HSE06 run on alpha-quartz SiO2 (P3221), Ge on Si's site next to interstitial Na, charge 0, spin 1/2, about C1 symmetry, nucleus: Si with 4 O at 1.60 to 1.63 Å, 3.06 Å from the atom with the most spin (remark: this charge is never the stable one; the isotropic part lacks core polarization) finished: ²⁹Si a_iso = 7.03 MHz, ²⁹Si dipolar hyperfine coupling T (A∥ = a_iso + 2T) = -0.73 MHz
harmonic transition-state theory on rev-vdW-DF2 run on the reaction AlBr2I* → AlBr2* + I* on Al-terminated D023-ZrAl3(110) (remark: this method missed its lab check on barriers; the saddle is mainly another motion than the bond's breaking) finished: log10 of the forward rate constant in s⁻¹ at 200 °C = 11.9, log10 of the forward rate constant in s⁻¹ at 300 °C = 11.9, log10 of the forward rate constant in s⁻¹ at 400 °C = 12.0, log10 of the backward rate constant in site⁻¹ s⁻¹ at 300 °C and unit coverages = 10.3, log10 of the reactive sticking probability at 300 °C = 0.0
HISS run on cubic In2O3, tellurium incorporated on the oxygen sublattice, total spin moment of 1 μB in the +3 charge state and 0 μB in the +2 charge state, with a metastable structure in the +3 charge state (remark: it has rearranged away from the named sites; one charge is never the lowest (negative U); one vibration describes it poorly; the host also self-traps holes; such barriers missed their lab check, and real ones can be far lower) finished: hole capture barrier Eb (classical, CCD, initial charge state q = +2) = 0.00 eV, Marcus-theory energy barrier to hole capture, initial charge +2 = 0.00 eV
r2SCAN run on InGaZnO4 in the amorphous state, O atom (neighbours In at 2.08 Å (which has 5 O), In at 2.12 Å (4 O), In at 2.38 Å (4 O); H at 2.25 Å; 2.16 Å from the defect) at an O vacancy with one H 3.5 Å away (charge -1; as H on metal; the missing O was bonded to 3 In and 1 Ga; the metals nearest to the vacant site are In at 1.6 Å, In at 1.8 Å, In at 2.2 Å, Zn at 3.5 Å and Ga at 3.6 Å) (remark: not checked against measurements; a learned potential made the glass; metals trap two of the electrons, and in HSE06 such forms are almost never as stable as charge +1; without the cell's charged background, about 0.2 eV higher per unit of positive charge; with the core hole its sign may differ) finished: initial-state contribution to the O 1s binding energy shift from the average over O atoms in the defect-free film = -0.62 eV, initial-state O 1s core-level binding energy shift relative to the same atom in the defect-free structure = -0.59 eV
HSE06 ΔSCF on r2SCAN+rVV10 geometries run on hydroxylated wurtzite ZnO(0001), with 5.6 bridging OH per nm², C atom (bonded to O and Mo, and to O of the surface) of intact adsorbed Mo(CO)6, coverage 0.92 per nm² (remark: its lab check passed, but had no case like this; the slab has an unscreened polarization field; the slab's own field lowers the top's lines by roughly 0.2 eV against the substrate's; a bond of the surface opens; less sure, as electrons probably drifted into a level that the hole pulls down) finished: binding energy Eb of the carbon 1s level with respect to the vacuum level of the surface without adsorbates (calibrated to one measured line) = 289.93 eV
HSE06 on r2SCAN geometries run on amorphous Ga-Zn-O with Ga:Zn = 1:1, O atom (bonded to 3 Ga and 1 Zn; 3.11 Å from the defect) at an O vacancy (charge 0; the missing O was bonded to 2 Ga and 1 Zn; nearest metals Ga at 1.5 Å, Ga at 1.7 Å, Ga at 3.5 Å, Ga at 3.6 Å and Zn at 3.6 Å) (remark: such values missed their lab check; a learned potential made the glass; includes a lasting rearrangement of the glass) finished: nuclear quadrupole coupling constant C_Q of ¹⁷O = 4.11 MHz
DD-PBE0 on HSE06 geometries run on hexagonal La2O3 (P-3m1), C on O's site, charge 0, spin 1, on the O site with 6 La at a mean 2.73 Å, about C2h symmetry, nucleus: La with 6 O at 2.34 to 2.74 Å and 1 C at 2.80 Å, 2.8 Å from the atom with the most spin, mean of 2 alike (remark: the isotropic part lacks core polarization) finished: ¹³⁹La Fermi contact hyperfine coupling = 10.9 MHz, anisotropic ¹³⁹La hyperfine coupling constant b (A∥ = a + 2b) = 7.45 MHz
r2SCAN-D4/SMD//B3LYP-D4 run on aqueous oxidation of the Si-H bond of Si(OSiH3)2(SiH3)-H (a cluster model of silicon's native oxide) by peracetic acid with HF, nonconcerted oxidation, 3 additional explicit H₂O, 1 M preformed etchant complex (remark: this method missed its lab check; the change with temperature is unreliable) finished: log10 of the per-bond transition state theory rate in s⁻¹ at 80 °C with 1 M preformed etchant complex = 2.6
HSE06 ΔSCF on r2SCAN+rVV10 geometries run on bare Ge(100) p(2×2) surface with tilted dimers, Cl atom (bonded to Ti, and to Ge of the surface) of intact adsorbed TiCl4, surface concentration Γ = 0.78 nm⁻² (remark: its lab check passed, but had no case like this) finished: binding energy Eb of the chlorine 2p3/2 level with respect to the vacuum level of the surface without adsorbates (calibrated to one measured line) = 203.77 eV
LDA on r2SCAN+rVV10 geometries run on short-circuited capacitor of tetragonal P4mm KNbO3(001) with TiN(001) electrodes, 17 cation planes thick, ending in KO, rock-salt TiN strained to fit the film, started as one domain, polarity named as it started (remark: not checked against measurements; the electrode is strained by up to 6.0%; the film split into two opposed domains, so its polarization and field are only means; carriers spilled into the film in r2SCAN+rVV10, so barriers and fields reflect a pinned band edge, not the interface; rough, as the potential in the film isn't linear) finished: internal electric field along the film normal (positive along the polarization) = 0.0 MV/cm
optB86b-vdW on r2SCAN geometries run on Al3Ru2 (I4/mmm), lanthanum incorporated on the ruthenium sublattice, chemical potentials bounded by the elemental phases or spontaneous vacancy formation, competing compounds not considered (remark: not checked against measurements) finished: dissolution energy of La from bulk La (Ru-rich) = 4.17 eV, dissolution energy of La from bulk La (Al-rich) = 2.50 eV
transition-state theory on r2SCAN+rVV10 with PBEsol's prefactor run on Nb monomer at a close-packed step on Ta(110) (remark: this method missed its lab check on barriers; the slab's magnetism may be an artefact) finished: k_hop,down per path (T = 25 °C) = 5.8e-19 s⁻¹, k_hop,down per path (T = 100 °C) = 9.2e-13 s⁻¹, k_hop,down per path (T = 250 °C) = 1.1e-05 s⁻¹, k_hop,down per path (T = 400 °C) = 0.087 s⁻¹
HISS run on rutile (O2Ti), gold incorporated on the titanium sublattice, total magnetic moment 0 μB for q = +1 and 1 μB for q = 0 (remark: one charge is never the lowest (negative U); depends on the cell's size; the host also self-traps holes; a lower state was found; such values missed their lab check) finished: luminescence band width at 0 K for capture of a hole by the defect with charge 0 = 0.66 eV
ωB97X-D3(BJ) run on gas-phase protonolysis TS for NbCl2F3 + HCl → NbCl3F2 + HF, on the singlet potential energy surface finished: imaginary frequency magnitude = 641 cm^-1, Hirshfeld partial charge summed over the first reactant's atoms = 0.00 e
r2SCAN+rVV10//rev-vdW-DF2 run on reaction SiHCl3* → SiCl3* + H* on Co/Si-terminated CoSi(100) precovered with 1.9 (EtCp) per nm², 1.56 nm² surface supercell (remark: the same calculation in rev-vdW-DF2 missed its lab check on clean surfaces' barriers; any barrier to entering the layer is left out; the slab's lower magnetic state isn't used) finished: transition-state energy referenced to the vapour-phase reactant = -0.13 eV
LDA run on planar-constrained hexagonal h-AlN with 8.33% of the cations replaced by Mg and 8.33% by Si, in-plane cell vectors of the wurtzite phase's (0001) plane scaled by +3% biaxial strain, one special quasi-random Al40Mg4Si4N48 cell (remark: not checked against measurements) finished: energy above the wurtzite film = 175.2 meV per formula unit
ωB97M(2) with measured sublimation enthalpies run on reaction Ir(hfac)(CO)2(g) + 3 CH3OH(g) → Ir(s) + 3/2 C2H2(g) + 7 CO(g) + 2 H2(g) + 6 HF(g), hfac: hexafluoroacetylacetonate (remark: the same calculation in ωB97M-V missed its lab check) finished: reaction enthalpy at 298 K = 5.28 eV
rev-vdW-DF2 run on (111) face of Si with one Si–H bond per top-layer atom, ordered monolayer of the alkene C8H7F9 (Si-H* + R-CH=CH2 → Si-CH2CH2R*, R = 1H,1H,2H,2H-perfluorohexyl), surface density 3.13 molecules per nm², 2 in each cell (remark: this kind of calculation missed its lab check; such changes were mostly too negative) finished: ΔΦ (vacuum level shift, no band bending) = 0.33 eV
r2SCAN on HSE06 geometries run on monoclinic O2Zr, magnesium incorporated on the zirconium sublattice next to interstitial hydrogen, charge 0, spin 1/2, about C1 symmetry, nucleus: O with 3 Zr at 2.08 to 2.17 Å and 1 O at 2.35 Å, 2.35 Å from the atom with the most spin (remark: this charge is never the stable one) finished: eQV_zz/h at the ¹⁷O nucleus = -3.62 MHz, N↑ − N↓ in the atom's Voronoi cell = 0.243 electrons
rev-vdW-DF2 on r2SCAN+rVV10 geometries run on amorphous SiOCN with 11% H (modelled as Si40O40N18C10H14), reaction Si-O + CH3OH → Si-OCH3 + H-O of one molecule with one Si-O bond, at one 1.63 Å bond picked for a low transition state, with the attacked Si bonded to 4 O, and the leaving O to 2 Si at an angle of 156° to the bond (remark: not checked against measurements; the glass is a bond-switching model) finished: relative energy ΔE of the reactant complex (free gas + empty glass = 0) = -0.80 eV
LDA run on Ge/Ti co-substituted Pca2₁ Hf0.5Zr0.5O2 (Ge on 3.12% of cation sites, Ti on 3.12% of cation sites), stress-free, single Hf15Zr15GeTiO64 special quasirandom structure, collective polarization reversal through the nonpolar tetragonal intermediate (remark: not checked against measurements) finished: switching barrier Eb = 40.4 meV per formula unit, energy of the switched state referenced to the as-built state, dopants staying on the same sites = 2.9 meV per formula unit, half of the polarisation reversal 2P_s along the c-axis = 53.3 μC/cm²
a mean-field microkinetic model on rev-vdW-DF2 (worse than guessing on published processes) run on thermal ALD of Ti5Si3 on Si/Ti-terminated Ti5Si3(0001) from Ti(CH3)2Cp2, then SiH4, doses: 10 Pa for 2 s then 100 Pa for 10 s, with 5 s purges (remark: this model missed its lab check; the model has no sink for the precursor's carbon, so any that stays limits growth; no growth of Ti5Si3, with solid TiC favoured; that may be false, as this functional puts deposition too far uphill) finished: net growth per cycle of silicon at a deposition temperature of 100 °C = 0.00 atoms/nm², net growth per cycle of titanium at a deposition temperature of 100 °C = 0.00 atoms/nm²
TASK run on Ga vacancy near the interface of coherently strained Al0.5Ga0.5N on GaN(0001), 1.0 Å inside Al0.5Ga0.5N, measured from interface 2 with the N-polar (000-1) face of GaN, bonded to 4 N (remark: one site in one model; a metastable level in HSE06; the defect moves or rebonds away from this site; the same calculation in HSE06 missed its lab check) finished: ε(+3/+2) − E_VBM, GaN = 0.40 eV
r2SCAN+rVV10 run on polar orthorhombic (Pca21) Hf0.75Zr0.25O2 with Si on 6.25% of the cation sites, stress-free, one quasi-random Hf23Zr7Si2O64 cell, single domain, axis 1 the long one and 3 along the polarization as counted from fluorite (remark: not checked against measurements; uncertain, as one strain is very soft) finished: piezoelectric modulus d33 = -3.8 pm/V, piezoelectric modulus d31 = -7.1 pm/V, piezoelectric modulus d32 = -0.6 pm/V, piezoelectric modulus d15 = -12.5 pm/V, piezoelectric modulus d24 = 9.0 pm/V
HSE06 run on N substituting for O near the a-Al2O3/a-InGaZnO4 interface, mixed Ga/In/Zn coordination (1/2/1), 2.7 Å inside a-InGaZnO4 from interface 2 (remark: one site in one model; shallow levels aren't counted; the defect moves or rebonds away from this site; includes a wider rearrangement of the stack; a more oxidized form may be more stable) finished: energetically favored charge state with the Fermi level at the top of the valence band of amorphous InGaZnO4 = 5 e, q at EF = E_CBM of amorphous InGaZnO4 = -1 e
binary-encounter-Bethe (BEB) theory on G0W0 levels//ωB97X-D3(BJ) run on gaseous Zr(NMe2)(OH)2, name: (dimethylamido)dihydroxozirconium (remark: not checked against measurements) finished: total electron-impact ionization cross section at 8 eV = 0.527 Å², total electron-impact ionization cross section at 10 eV = 1.25 Å², total electron-impact ionization cross section at 12 eV = 2.11 Å², total electron-impact ionization cross section at 15 eV = 4.17 Å², total electron-impact ionization cross section at 20 eV = 8.04 Å², total electron-impact ionization cross section at 30 eV = 13.3 Å²
r2SCAN run on MoSi2 (I4/mmm), brittle cleavage along a (001) sheet of Ge solutes occupying Si lattice sites, C11b structure with 2.44 Ge atoms per nm² (equivalently 1 per 4 2D primitive cells), neutral cell, separation between planes 1.33 Å apart, both cleavage faces terminated by Si finished: decohesion energy without relaxation at a separation of 2.2 Å beyond the equilibrium interplanar spacing = 4.404 J m⁻², rigid separation energy in the large-separation limit = 4.737 J m⁻²
r2SCAN+rVV10 run on clean InP(110) slab, reaction AsH3(g) → AsH2* + H* (dissociative adsorption; AsH2 goes to the In atom and H to the P atom) at two top atoms that face each other across a trough (bare In and bare P), 1.47 nm² surface cell finished: final length of the As-In bond formed in the reaction = 2.64 Å, final length of the H-P bond formed in the reaction = 1.41 Å
r2SCAN run on amorphous In-Zn-O with In:Zn = 2:1, O atom (bonded to 4 In; 3.60 Å from the defect) at an O vacancy holding two H (charge +2; as one H on metal and a hydroxyl; the missing O was bonded to 4 In; nearest metals In at 1.9 Å, In at 2.4 Å, In at 2.5 Å, In at 2.9 Å and Zn at 3.5 Å) (remark: such values missed their lab check; a learned potential made the glass) finished: nuclear quadrupole coupling constant C_Q of ¹⁷O = -1.64 MHz, asymmetry ηQ of the quadrupole coupling tensor = 0.48
harmonic transition-state theory on RPBE//rev-vdW-DF2 run on cleavage of MoOCl4* into MoCl4* + O* on a Mo3Si(110) slab terminated by Si and pre-covered by 5.9 CH3 per nm², 1.35 nm² surface supercell (remark: the layer rearranges into a higher form than its reference, and a lower one may exist; may be too fast, as any rise to the separated fragments isn't counted; the reactant is unbound in this method, so this means little) finished: log10 of the forward rate constant in s⁻¹ at 200 °C = 1.9, log10 of the forward rate constant in s⁻¹ at 300 °C = 3.7, log10 of the forward rate constant in s⁻¹ at 400 °C = 5.0
PBEsol on r2SCAN geometries run on Ca interstitial in hydrogenated amorphous silicon carbonitride (a-SiCN:H, 21 at.% H), mean over the most stable site of each cell (remark: not checked against measurements; the glass is a bond-switching model; the guest binds to a flaw of the glass in some cells; this method may prefer other sites; a charge between them is left out, as it didn't stay on the guest) finished: E(2+/0) - E_VBM = 0.72 eV
ωB97M-V/SMD//B3LYP-D4 run on the aqueous oxidation of the Si-H bond of SiH2(OH)-H by HO2⁻, 3 further explicit waters, etchant at 1 mol/L, multistep oxidation (remark: this method missed its lab check) finished: G_rel of the reactant complex (RC) at 25 °C, with the infinitely separated reactants set to zero = -7.7 kJ/mol, activation free energy from the separated reactants to the first transition state (Si–O bond formation) at 25 °C = 20.4 kJ/mol, Gibbs free energy change for forming the intermediate adduct from the separated reactants at 25 °C = -7.5 kJ/mol, ΔG‡ of TS2 for H transfer with O–H formation, Si–H cleavage and O–O cleavage at 25 °C, measured from the separated reactants = 55.8 kJ/mol, ΔGPC relative to isolated reactants (T = 25 °C) = -444.6 kJ/mol